Calculated properties

When the reaction O-BCl2* + NH3 → O-BCl(NH2)* + HCl (co-reactant's ligand exchange; following O-H* + BCl3 → O-BCl2* + HCl; the grafted B is bonded to one O of the surface) on α-cristobalite SiO2(101) with single silanols (one OH per surface Si) at 4.9 per nm² (A = 1.63 nm² per surface cell) is calculated with RPBE//r2SCAN+rVV10 (remark: r2SCAN+rVV10 missed its lab check on barriers), the Ea from the adsorbed state is 0.81 eV and the apparent barrier referenced to separated reactants is -0.15 eV.